{"compound": "CdZnTe2", "space_group": "P-4m2, no. 115", "system": "neutral vacancy on the Zn sublattice (VZn), 32-atom cell, from the pure elements", "method": "DFT-PBE", "remark": "doubtful: it includes the strain energy of another functional's geometry", "defect formation energy [eV]": 1.81}
{"compound": "hexagonal La2O2S", "space_group": "P-3m1", "system": "neutral O interstitial, 30-atom cell, from the pure elements", "method": "MACE-MPA-0+D3(BJ) (machine-learned potential)", "defect formation energy [eV]": -1.03}
{"compound": "Ti2CSn MAX phase", "space_group": "P63/mmc", "system": "neutral Sn vacancy, 32-atom cell, from the pure elements", "method": "DFT-PBEsol", "remark": "doubtful: it includes the strain energy of another functional's geometry", "defect formation energy [eV]": 1.88}
{"compound": "half-Heusler TiCoSb", "system": "neutral vacancy on the Ti sublattice (VTi), 24-atom cell, from the pure elements", "method": "r2SCAN+rVV10", "defect formation energy [eV]": 3.88}
{"compound": "α-CaF2", "system": "neutral O interstitial (O_i), 48-atom cell, F-rich", "method": "DFT-PBE", "remark": "doubtful: it includes the strain energy of another functional's geometry", "defect formation energy [eV]": 3.56}
{"compound": "Ti3WAl8", "space_group": "Amm2, no. 38", "system": "neutral antisite W on the Ti sublattice (WTi) (site 1 of 3), 36-atom cell, from the pure elements", "method": "DFT (r2SCAN)", "defect formation energy [eV]": 1.45}
{"compound": "Sc3InN4", "space_group": "Pmmm, no. 47", "system": "neutral vacancy on the N sublattice (VN) (site 2 of 3), 32-atom cell, from the pure elements", "method": "DFT (r2SCAN)", "remark": "doubtful: it includes the strain energy of another functional's geometry", "defect formation energy [eV]": 2.84}
{"compound": "Ir5CoAl6", "space_group": "Cmmm, no. 65", "system": "neutral vacancy on the Ir sublattice (VIr) (site 2 of 3), 36-atom cell, from the pure elements", "method": "DFT-PBE", "defect formation energy [eV]": 1.53}
{"compound": "Ca2SnPCl3", "space_group": "P4/mmm, no. 123", "system": "neutral Cu interstitial (Cu_i), 28-atom cell, from the pure elements", "method": "PBE+D3(BJ)", "defect formation energy [eV]": 3.06}
{"compound": "Ge2SSe", "space_group": "Pmn2_1, no. 31", "system": "neutral antisite S on the Se sublattice (SSe), 32-atom cell, from the pure elements", "method": "rev-vdW-DF2", "defect formation energy [eV]": -0.31}
{"compound": "Ge3N4", "space_group": "P31c, no. 159", "system": "neutral N self-interstitial (N_i), 28-atom cell, Ge-rich", "method": "PW91", "remark": "doubtful: it includes the strain energy of another functional's geometry", "defect formation energy [eV]": 3.89}
{"compound": "MgZnO2", "space_group": "R-3m, no. 166", "system": "neutral vacancy on the Zn sublattice (VZn), 28-atom cell, from the pure elements", "method": "DFT-PBEsol", "defect formation energy [eV]": 4.91}
{"compound": "Ag2Al5", "space_group": "R-3m, no. 166", "system": "neutral vacancy on the Al sublattice (VAl) (site 2 of 3), 28-atom cell, Ag-rich", "method": "DFT-PBEsol", "defect formation energy [eV]": 0.71}
{"compound": "L-SbOF", "system": "neutral vacancy on the F sublattice (VF), 24-atom cell, from the pure elements", "method": "SevenNet-0+D3(BJ) (machine-learned potential)", "defect formation energy [eV]": 3.91}
{"compound": "LiGaSiO4", "space_group": "C2/m, no. 12", "system": "neutral vacancy on the Li sublattice (VLi), 28-atom cell, from the pure elements", "method": "DFT (LDA)", "remark": "doubtful: it includes the strain energy of another functional's geometry", "defect formation energy [eV]": 5.67}
{"compound": "orthorhombic W2C", "system": "neutral O interstitial (O_i), 24-atom cell, W-rich", "method": "DFT (r2SCAN)", "remark": "doubtful: it includes the strain energy of another functional's geometry", "defect formation energy [eV]": 0.32}